[r²SCAN+rVV10] β-Si3N4(0001) (NH2: 6.0 nm⁻², NH: 6.0 nm⁻²), etch step (*N)2(*NH)SiH + HF(g) + H2O(g) → (*N)2SiHF···*NH2 + H2O(g) (HF adding across the Si-N back bond (to *NH), with H2O as the proton's relay), lateral cell size: 1.50 nm²: Si-F distance at the transition state (a bond that the reaction forms) = 3.14 Å, O-H distance at the transition state (a bond that the reaction forms) = 1.27 Å, N-H distance at the transition state (a bond that the reaction forms) = 1.17 Å, F-H distance at the transition state (a bond that the reaction breaks) = 1.09 Å, O-H distance at the transition state (a bond that the reaction breaks) = 1.42 Å, lower bound on the transition state's imaginary frequency = 573 cm-1